## Zr2SeTe3 (Pm)
rev-vdW-DF2 results
average volume per atom: 28.8 Å3/atom